Crystal  Theory  Remark  Result
Si adatom on Mo(110)  PBEsol  the same calculation in r2SCAN+rVV10 missed its lab check on barriers  surface migration energy by the hopping mechanism, easiest direction 0.741 eV
isolated Co adatom on Co(0001) with in-surface In at a concentration of 1/4 ML  r2SCAN+rVV10  not checked against measurements; the adatom is metastable, as it's lower once it enters or rearranges the surface; the added element's arrangement is assumed  surface migration energy by the hopping mechanism, easiest direction 0.738 eV; activation energy for adatom exchange with a surface atom 1.372 eV
single Ir adatom on clean InAs(110)  r2SCAN+rVV10  this method missed its lab check on barriers; the adatom is metastable, as it's lower once it enters or rearranges the surface; it may sink or react before it hops; it lies within the top layers, so is no ordinary adatom; probably depends on the cell's size  surface migration energy by the hopping mechanism, easiest direction 0.593 eV
lone Mo adatom on the Ir-alloyed W(110) surface, with Ir in 25% of top-layer sites  RPBE  not checked against measurements; the added element's arrangement is assumed  surface migration energy by the hopping mechanism, easiest direction 1.169 eV
lone Ru adatom on the Co-alloyed Cu(100) surface, with Co in 25% of top-layer sites  RPBE  not checked against measurements; the added element's arrangement is assumed  surface migration energy by the hopping mechanism, easiest direction 1.349 eV; activation energy for adatom exchange with a surface atom 0.627 eV
a single Cu adatom on Ru(0001) under 1.5% of biaxial tension  PBEsol  not checked against measurements  surface migration energy by the hopping mechanism, easiest direction 0.139 eV
a single Rh adatom on bare β-Si3N4(0001)  r2SCAN+rVV10  this method missed its lab check on barriers; the surface is metastable, as it has a lower form  surface migration energy by the hopping mechanism, easiest direction 2.094 eV
a single W adatom on bare Si(100), with buckled dimers (p(2×2))  HSE06//r2SCAN+rVV10  the same calculation in r2SCAN+rVV10 missed its lab check on barriers; it lies within the top layers, so is no ordinary adatom; assumes that the spin changes freely along the path  surface migration energy by the hopping mechanism, easiest direction 1.664 eV
single Rh adatom on diamond(111), with one H on each top C atom  r2SCAN+rVV10  this method missed its lab check on barriers; it has partly or wholly broken a bond of the surface  surface migration energy by the hopping mechanism, easiest direction 1.300 eV
a single Mo adatom on TiN(111), with a full layer of O in the places of the next N  r2SCAN+rVV10  this method missed its lab check on barriers; an idealized termination  surface migration energy by the hopping mechanism, easiest direction 0.871 eV
a single C adatom on monolayer MoS2  r2SCAN+rVV10  this method missed its lab check on barriers; the adatom is metastable, as it's lower once it enters or rearranges the surface; it may sink or react before it hops; a lower route may have been missed; assumes that the spin changes freely along the path  surface migration energy by the hopping mechanism, easiest direction 0.927 eV
a single W adatom on Ta(110) with Al in a quarter of its top layer  PBEsol  not checked against measurements; the added element's arrangement is assumed  surface migration energy by the hopping mechanism, easiest direction 1.484 eV; activation energy for adatom exchange with a surface atom 1.450 eV
Mo_1 on monolayer WS2  PBEsol  the same calculation in r2SCAN+rVV10 missed its lab check on barriers; assumes that the spin changes freely along the path; functionals disagree on its spin  surface migration energy by the hopping mechanism, easiest direction 0.630 eV
a single Rh adatom on bare GaAs(110)  HSE06//r2SCAN+rVV10  the same calculation in r2SCAN+rVV10 missed its lab check on barriers; it lies within the top layers, so is no ordinary adatom  surface migration energy by the hopping mechanism, easiest direction 0.776 eV; adatom migration barrier for hopping in the second most favourable direction 1.538 eV
Cu adatom on Al(110)  PBEsol  the same calculation in r2SCAN+rVV10 missed its lab check on barriers; the adatom is metastable, as it's lower once it enters or rearranges the surface  surface migration energy by the hopping mechanism, easiest direction 0.527 eV; adatom migration barrier for hopping in the second most favourable direction 1.204 eV; activation energy for adatom exchange with a surface atom 0.446 eV
individual ruthenium atom adsorbed on the (0001) surface of titanium under an equibiaxial compressive strain of 3%  PBEsol  not checked against measurements; probably depends on the cell's size; the clean slab's structure differs between functionals  surface migration energy by the hopping mechanism, easiest direction 0.357 eV
single Mo adatom on bare CoSi2(111), ending in a Si-Co-Si trilayer  rev-vdW-DF2  the same calculation in r2SCAN+rVV10 missed its lab check on barriers  surface migration energy by the hopping mechanism, easiest direction 2.471 eV
Ru/α-Al2O3(0001) (single adatom, clean surface)  rev-vdW-DF2  the same calculation in r2SCAN+rVV10 missed its lab check on barriers; functionals disagree on its spin  surface migration energy by the hopping mechanism, easiest direction 0.455 eV
a single Cu adatom on monolayer 1T-HfS2  r2SCAN+rVV10  this method missed its lab check on barriers; may depend on the cell and k-mesh  surface migration energy by the hopping mechanism, easiest direction 0.521 eV
one Cr atom adsorbed on the Ta-terminated side of a clean θ-TaN(0001) slab  r2SCAN+rVV10  this method missed its lab check on barriers; the program warned about an electronic state; the slab's magnetism may be an artefact  surface migration energy by the hopping mechanism, easiest direction 0.097 eV
a single Ir adatom on Ir(111) with Ga in a quarter of its top layer  PBEsol  not checked against measurements; the added element's arrangement is assumed  surface migration energy by the hopping mechanism, easiest direction 0.373 eV; activation energy for adatom exchange with a surface atom 0.644 eV
Al adatom on Pt(111)  r2SCAN+rVV10  this method missed its lab check on barriers; the program warned about an electronic state  surface migration energy by the hopping mechanism, easiest direction 0.263 eV
single Ru adatom on clean MgO(100)  rev-vdW-DF2  the same calculation in r2SCAN+rVV10 missed its lab check on barriers; assumes that the spin changes freely along the path  surface migration energy by the hopping mechanism, easiest direction 0.563 eV
one Mo atom adsorbed on bare NiSi(010) (Pnma, b < a and b < c)  rev-vdW-DF2  the same calculation in r2SCAN+rVV10 missed its lab check on barriers; the thin slab distorts; the surface is metastable, as it has a lower form  surface migration energy by the hopping mechanism, easiest direction 2.069 eV
single O adatom on clean GaN(10-10)  rev-vdW-DF2  the same calculation in r2SCAN+rVV10 missed its lab check on barriers; the program warned about an electronic state  surface migration energy by the hopping mechanism, easiest direction 1.130 eV
a single Ir adatom on Ni(111)  RPBE  the same calculation in r2SCAN+rVV10 missed its lab check on barriers  surface migration energy by the hopping mechanism, easiest direction 0.055 eV
Au adatom on Ag(111)  r2SCAN+rVV10  this method missed its lab check on barriers  surface migration energy by the hopping mechanism, easiest direction 0.080 eV
Ag_1 on monolayer WSe2  r2SCAN+rVV10 in VASP  this method missed its lab check on barriers  surface migration energy by the hopping mechanism, easiest direction 0.062 eV
one Mn atom adsorbed on bare β-Mo2N-type tetragonal W2N(001)  r2SCAN+rVV10  this method missed its lab check on barriers; the adatom is metastable, as it's lower once it enters or rearranges the surface; the slab's magnetism may be an artefact; the surface is metastable, as it has a lower form  surface migration energy by the hopping mechanism, easiest direction 0.551 eV